First-principles data

[PBEsol] CdZn2S3 (I-4m2): theoretical smallest direct gap = 1.558 eV
[HSE06] BeCa₃N₂O (P4/mmm): theoretical smallest direct gap = 2.370 eV, hole mass (harmonic mean over directions) = 0.727 m_e, shear modulus (Hill average) = 49.43 GPa, Young's modulus (Hill average) = 127.0 GPa, elastic constant C11 = 193.0 GPa, elastic constant C12 = 38.79 GPa
[HSE06] B3N2As (I-4m2), -1.2% uniaxial strain along [001]: theoretical smallest direct gap = 2.018 eV
[r²SCAN50] B₂BaO₆Si (R-3): theoretical smallest direct gap = 10.18 eV
[r²SCAN+rVV10] BrClH₂O₂Pb₂ (P3m1): theoretical smallest direct gap = 3.729 eV
[r²SCAN0] CdO₈Zn₇ (P3m1): theoretical smallest direct gap = 2.614 eV
[HSE06+D3(BJ)] fluorine (P2₁/c): theoretical smallest direct gap = 6.666 eV
[LDA] AlGa₂NP₂ (Imm2), -3% equibiaxial strain in (001) (remark: doubtful: the gap is so narrow that the bands may be crossed or inverted): theoretical smallest direct gap = 0.035 eV
[LDA] Ge₃Si₅ (R3m), -1.6% uniaxial strain parallel to [0001]: theoretical smallest direct gap = 0.551 eV
[RS-DDH] AgScSe₄Si (I-4): theoretical smallest direct gap = 2.788 eV
[HSE06] LiLa2CuO2S2 (P-4m2), +1.6% biaxial strain in the (100) plane, other dimensions held: theoretical smallest direct gap = 3.268 eV
[HSE06] AgF₆LiPb (P312): theoretical smallest direct gap = 2.773 eV